Calculated properties

Sr2UN3 in Fddd; DFT (r2SCAN); hole mass (along a) 26 m_e
orthorhombic Ag2S4SnSr in I222; DFT (r2SCAN); field gradient Vzz (Sn) 0.56 ×10²¹ V/m²; field gradient's asymmetry (Sn) 0.10; field gradient Vzz (S) 11.2 ×10²¹ V/m²; field gradient's asymmetry (S) 0.64; quadrupole coupling size (S) 18.8 MHz; highest NQR line (S) 10.0 MHz
tetragonal Cl5Rb2TlZn in I4/mcm; r2SCAN+rVV10 shifted to the HSE06 gap; refractive index at long wavelengths 1.75; electronic permittivity 3.08; refractive index at 589 nm 1.79; birefringence at long wavelengths 0.026; birefringence at 589 nm 0.032; Abbe number 34
triclinic C9H12Cl2CuN4 in P-1; r2SCAN+rVV10; energy above hull 232 meV/atom; cohesive energy 4.55 eV/atom; density 1.82 g/cm³